Simulation summary

Formula, Theory, Remark, Activation barrier from the adsorbed reactant [eV]
reaction NiF* → Ni* + F* on Ni-terminated δ-Ni2Si(100) (axes b < a < c), RPBE//rev-vdW-DF2, the saddle is mainly another motion than the bond's breaking, 0.12